With DFT (r2SCAN), we obtain for the (111) facet of gamma-nickel (4.0 Å slab) a density of states within about 0.2 eV of the Fermi energy of 1.205 states/eV per atom, a spin polarization around the Fermi energy of -76.13 % and a maximum spin magnetic moment on a single atom of 0.823 μB. With DFT-PBE, we obtain for W3Mo2 (Fmmm) a density of states within about 0.2 eV of the Fermi energy of 0.517 states/eV per atom. With LDA (VWN), we obtain for a 2D form of SnSTe (P3m1) (1L) a density of states within about 0.2 eV of the Fermi energy of 0.400 states/eV per atom. With DFT-PBEsol, we obtain for the (0001) surface of 4H-Au (P63/mmc) (4.8 Å film) a density of states within about 0.2 eV of the Fermi energy of 0.305 states/eV per atom. With DFT-PBEsol, we obtain for the (001) facet of orthorhombic PdSn (12.6 Å slab) a density of states within about 0.2 eV of the Fermi energy of 0.466 states/eV per atom. Calculations on the (101̄1) facet of GeSb₂Se₄ (R3̄m) (3.5 Å slab) with DFT-PBE yield a density of states within about 0.2 eV of the Fermi energy of 0.359 states/eV per atom. Calculations on the (100) surface of BaIn4 (I4/mmm) (7.4 Å film) with DFT-PBE yield a density of states within about 0.2 eV of the Fermi energy of 0.720 states/eV per atom. With r2SCAN+D3(BJ), we obtain for the (100) facet of HfZrCN (Pmn2₁) (4.8 Å slab) a density of states within about 0.2 eV of the Fermi energy of 0.550 states/eV per atom. With DFT (LDA), we obtain for the (111) facet of CaF2-type cobalt disilicide (12.3 Å slab) a density of states within about 0.2 eV of the Fermi energy of 0.518 states/eV per atom. With DFT-PBE, we obtain for a slab model of the (001) surface of CoAl₆ (thickness t ≈ 13 Å) a density of states within about 0.2 eV of the Fermi energy of 0.443 states/eV per atom. With DFT (LDA), we obtain for the (11-20) surface of trigonal BaSi2 (P-3m1) (12.2 Å film) a density of states within about 0.2 eV of the Fermi energy of 0.324 states/eV per atom. With DFT (r2SCAN), we obtain for the (110) facet of MnFePdSi (F4̄3m) (4.1 Å slab) a density of states within about 0.2 eV of the Fermi energy of 0.576 states/eV per atom, a spin polarization around the Fermi energy of -33.77 % and a maximum spin magnetic moment on a single atom of 3.794 μB. Calculations on the (110) facet of rocksalt titanium nitride (7.4 Å slab) with WC yield a density of states within about 0.2 eV of the Fermi energy of 0.465 states/eV per atom. With DFT-PBE, we obtain for a slab model of the (0001) surface of tantalum digermanide (TaGe₂) (~9 Å thick, outermost Ge replaced by As) a density of states within about 0.2 eV of the Fermi energy of 0.421 states/eV per atom. Calculations on the (100) surface of SnGe (C2/m) (10.7 Å film) with DFT-PBEsol (remark: doubtful) yield a density of states within about 0.2 eV of the Fermi energy of 0.370 states/eV per atom. With DFT-PBEsol, we obtain for RuCuAl₄ (I422) a density of states within about 0.2 eV of the Fermi energy of 0.496 states/eV per atom. With DFT-PBE, we obtain for the (110) facet of NbW₆ (C2/m) (4.4 Å slab) a density of states within about 0.2 eV of the Fermi energy of 1.063 states/eV per atom. Calculations on CoCu (P2/m) with DFT-PBEsol yield a density of states within about 0.2 eV of the Fermi energy of 0.877 states/eV per atom, a spin polarization around the Fermi energy of -60.55 % and a maximum spin magnetic moment on a single atom of 1.577 μB. With DFT-PBE, we obtain for the (100) surface of BaMnCoAs2 (I-4m2) (8.0 Å film) (remark: doubtful) a density of states within about 0.2 eV of the Fermi energy of 0.523 states/eV per atom, a spin polarization around the Fermi energy of 0.85 % and a maximum spin magnetic moment on a single atom of 3.407 μB. With optB86b-vdW, we obtain for RuZnB₄ (Pmm2) a density of states within about 0.2 eV of the Fermi energy of 0.385 states/eV per atom. With DFT (r2SCAN), we obtain for HfTaN₂ (P6̄m2) a density of states within about 0.2 eV of the Fermi energy of 0.319 states/eV per atom and a mean carrier speed at the Fermi energy of 4.958 10⁵ m/s. Calculations on Si₃CGe₂ (I4̄m2) with DFT-PBEsol (remark: doubtful) yield a density of states within about 0.2 eV of the Fermi energy of 0.090 states/eV per atom. Calculations on a sheet of MoReSe4 (Cm) (3 layers) with DFT (r2SCAN) yield a density of states within about 0.2 eV of the Fermi energy of 0.397 states/eV per atom. With DFT-PBE, we obtain for the (010) facet of PdNiGeSi (Pmc2₁) (12.1 Å slab) a density of states within about 0.2 eV of the Fermi energy of 0.456 states/eV per atom.